LAK on r²SCAN geometries gives an O atom (bonded to 3 Ga; 2.94 Å from the defect) at an O vacancy holding two H (charge 0; as two H on metals; the missing O was bonded to 3 Ga; nearest metals Ga at 1.7 Å, Ga at 1.9 Å, Ga at 2.3 Å, Ga at 3.3 Å and Ga at 3.4 Å) in amorphous GaZnO_x (Ga/Zn = 5/1) (remark: such values missed their lab check; a learned potential made the glass) a NQCC C_Q for ¹⁷O of 5.85 MHz.
HSE06 hybrid DFT predicts that an interfacial As-vacancy–F complex in the coherently strained In0.5Ga0.5As/InP(001) heterostructure (located in In0.5Ga0.5As, interface 1 at a distance of 0.8 Å) (remark: one site in one model; its depth differs with its charge) has a total spin magnetization in charge state 0 of 0.00 μ_B, a nearest-neighbor distance of the F atom, to Ga, charge state 0 of 1.917 angstrom and a partial charge of the fluorine atom from intrinsic atomic orbitals, charge state 0 of -0.53 e.
r2SCAN meta-GGA gives an O atom (bonded to 1 In, 1 Ga and 1 Zn; to 1 In, 1 Ga and 2 Zn without the defect; 2.72 Å from the defect) at an O vacancy holding two H (charge 0; as two H on metals; the missing O was bonded to 4 Zn; nearest metals Zn at 1.9 Å, Zn at 1.9 Å, Zn at 1.9 Å, Zn at 2.2 Å and Ga at 3.5 Å) in amorphous phase of In-Ga-Zn-O with 5:1:6 cation stoichiometry (remark: such values missed their lab check; a learned potential made the glass) a NQCC C_Q for ¹⁷O of 4.69 MHz and an asymmetry parameter η of the electric field gradient tensor of 0.12.
HSE06 hybrid DFT gives W_Hf point defect close to the interface of amorphous HfO2 on amorphous InGaZn4O7 (0.6 Å from interface 1 in a-HfO2, coordinated by 5 O) (remark: one site in one model; one charge is only metastable; this method missed its lab check; includes rebonding) a vertical transition level relative to the a-InGaZn4O7 valence band maximum, q = +1 → +2 of 1.77 eV, a relaxation energy after the vertical transition from charge +1 to +2 of 1.15 eV and a mass-weighted distortion ΔQ (+2/+1) of 5.7 amu^½ Å.